DFT results

| Formula | Symmetry | Case | Theory | Result |
|---|---|---|---|---|
| CaPbMgO$_4$ | Imma, orthorhombic | - | HSE | calculated band gap E$_g$ 2.60 eV |
| LaCu$_4$Au | F$\bar{4}$3m, cubic | Mössbauer signal from 197Au nuclei | r²SCAN | quadrupole splitting ΔE$_Q$ of Au 0.00 mm/s |
| CuV$_4$S$_8$ | F$\bar{4}$3m, cubic | - | r²SCAN | Im ε$_{inter}$ at ħω = 3 eV 8.5; Im ε$_{inter}$ at ħω = 5 eV 8.2 |
| Nb$_2$Co$_2$Ga | Immm, orthorhombic | - | r²SCAN | g(E$_F$) 0.87 per eV per atom |
| NaSbS2 | C2/m | - | r²SCAN | electron mass parallel to the b-axis 0.037 m_e; effective mass of electrons at an angle of 10° to [10$\bar{1}$] 0.67 m_e; electron effective mass at 29° from c* 2.4 m_e |
| Nb2RuAu | P4/mmm | - | r²SCAN | Nb 4d orbital occupancy per atom 4.2; normalized first moment of the occupied Nb 4d projected density of states about E$_F$ -2.40 eV; Ru 4d orbital occupancy per atom 7.2; normalized first moment of the occupied Ru 4d projected density of states about E$_F$ -2.84 eV; Au 5d orbital occupancy per atom 9.6; normalized first moment of the occupied Au 5d projected density of states about E$_F$ -5.31 eV |
| Fr$_2$K(CO$_3$)$_2$ | C2/m, monoclinic | - | HSE | calculated lowest direct bandgap 0.12 eV |
| SrAl$_2$GeO$_6$ | C2/c, monoclinic | - | r²SCAN | mean net atomic charge of Sr from Bader analysis 1.67 e; mean net atomic charge of Al from Bader analysis 2.57 e; mean net atomic charge of Ge from Bader analysis 2.48 e; mean net atomic charge of O from Bader analysis -1.55 e |
| Ta2Nb5Au | I4/mmm | - | r²SCAN | calculated band gap including spin-orbit coupling 0.00 eV |
| LiGd2MoO6 | C2/m | - | r2SCAN+U | V$_{zz}$ at the Li nucleus 0.144 ×10²¹ V/m²; asymmetry parameter η of the Li EFG tensor 0.33; magnitude of the Li quadrupole coupling constant 0.140 MHz; position of the highest-frequency peak in the lithium NQR spectrum 0.071 MHz; V$_{zz}$ at the Gd nucleus -14.1 ×10²¹ V/m²; asymmetry parameter η of the Gd EFG tensor 0.43 |
| Pd$_3$Sn$_2$Ge | P2$_1$/m, monoclinic | Mössbauer signal from 119Sn nuclei | r²SCAN | mean IS (vs. CaSnO$_3$ or SnO$_2$) 2.03 mm/s |
| Rb$_3$Th$_2$NpN$_6$ | C2/m, monoclinic | - | r²SCAN | hole effective mass along the b axis 1.0 m_e; a-axis hole mass m$_h$,a 1.1 m_e |
| ScCo$_2$NiC | P4/mmm, tetragonal | - | r²SCAN | bulk modulus B$_0$ 188 GPa |
| Li$_4$RuTcO$_6$ | C2, monoclinic | - | r²SCAN | average volume per atom 8.8 Å^3/atom |
| Hf$_2$Mn$_3$Al | P6$_3$/mmc, hexagonal | - | r²SCAN | distance between nearest manganese atoms 2.51 angstrom; closest Mn–Al contact distance 2.60 angstrom; closest Hf–Mn contact distance 3.01 angstrom |
| LaNp$_2$O$_6$ | P$\bar{1}$, triclinic | - | r2SCAN+U | net spin magnetisation including spin-orbit coupling 4.78 μB per formula unit |